the reaction cyclo[C(CHC)CCHCHCH]* → cyclo[C(CHC)CCCHCH]* + H* on Al-terminated RuAl(100) / harmonic transition-state theory on RPBE//rev-vdW-DF2 / log10 k_fwd (s⁻¹) at 200 °C -1.8 / log10 k_fwd (s⁻¹) at 300 °C 1.0 / log10 k_fwd (s⁻¹) at 400 °C 2.9 / log10(k_rev/s⁻¹) at 300 °C, per site at unit coverages 3.6
CH* ⟶ C* + H* on Al3Ti(110) with Al termination / harmonic transition-state theory on optB88-vdW//rev-vdW-DF2 (remark: the same calculation in rev-vdW-DF2 missed its lab check on barriers) / log10 k_fwd (s⁻¹) at 200 °C 1.9 / log10 k_fwd (s⁻¹) at 300 °C 3.9 / log10 k_fwd (s⁻¹) at 400 °C 5.3 / log10(k_rev/s⁻¹) at 300 °C, per site at unit coverages 9.7
BH decomposition (BH* → B* + H*) over F-modified Ir(211) with 14.6 F adatoms per nm², in-plane cell area 1.09 nm² / harmonic transition-state theory on r2SCAN+rVV10//rev-vdW-DF2 (remark: the same calculation in rev-vdW-DF2 missed its lab check on clean surfaces' barriers; the layer rearranges into a higher form than its reference, and a lower one may exist; the layer has a lower arrangement that the search missed; the layer rearranges into a lower form than its reference) / log10 k_fwd (s⁻¹) at 200 °C -0.5 / log10 k_fwd (s⁻¹) at 300 °C 1.9 / log10 k_fwd (s⁻¹) at 400 °C 3.6
H-transfer step from adsorbed Mo(OH) to the Mo(110) surface, Mo(OH)* → MoO* + H* / harmonic transition-state theory on optB88-vdW//rev-vdW-DF2 (remark: the same calculation in rev-vdW-DF2 missed its lab check on barriers) / log10 k_fwd (s⁻¹) at 200 °C 6.9 / log10 k_fwd (s⁻¹) at 300 °C 7.9 / log10 k_fwd (s⁻¹) at 400 °C 8.7 / log10(k_rev/s⁻¹) at 300 °C, per site at unit coverages -1.5
reaction O2* → 2 O* on Ni/Si-terminated NiSi(010) (axes b < a < c) / harmonic transition-state theory on r2SCAN+rVV10//rev-vdW-DF2 (remark: the same calculation in rev-vdW-DF2 missed its lab check on barriers; it probably has a faster way to split; no saddle was found on the path) / log10 k_fwd (s⁻¹) at 200 °C 13.0 / log10 k_fwd (s⁻¹) at 300 °C 13.1 / log10 k_fwd (s⁻¹) at 400 °C 13.1 / log10(k_rev/s⁻¹) at 300 °C, per site at unit coverages -23.4 / log10 of the reactive sticking coefficient at 300 °C 0.0
HCO* dissociation to CO* + H* on the NiAl(110) surface exposing both Al and Ni / harmonic transition-state theory on RPBE//rev-vdW-DF2 / log10 k_fwd (s⁻¹) at 200 °C 7.5 / log10 k_fwd (s⁻¹) at 300 °C 8.6 / log10 k_fwd (s⁻¹) at 400 °C 9.4 / log10(k_rev/s⁻¹) at 300 °C, per site at unit coverages 1.1
reaction SiH2Cl* → SiH2* + Cl* on Si-terminated ZrSi2(021) (axes c < a < b) / harmonic transition-state theory on RPBE//rev-vdW-DF2 (remark: the barrier may be too low, as DFT didn't follow the whole path) / log10 k_fwd (s⁻¹) at 200 °C 6.7 / log10 k_fwd (s⁻¹) at 300 °C 7.6 / log10 k_fwd (s⁻¹) at 400 °C 8.3 / log10(k_rev/s⁻¹) at 300 °C, per site at unit coverages 4.4
surface step AlH(CH3)2* + ScI3* → AlH(CH3)2I* + ScI2* on the Al/Sc-terminated (111) face of Al3Sc / harmonic transition-state theory on rev-vdW-DF2 (remark: this method missed its lab check on barriers; the saddle is only one stage's, and another may be higher; DFT didn't follow the whole path) / log10 of the site-normalized forward rate constant in s⁻¹ at unit coverages, 200 °C 2.9 / log10 of the site-normalized forward rate constant in s⁻¹ at unit coverages, 300 °C 4.8 / log10 of the site-normalized forward rate constant in s⁻¹ at unit coverages, 400 °C 5.9 / log10(k_rev/s⁻¹) at 300 °C, per site at unit coverages 13.1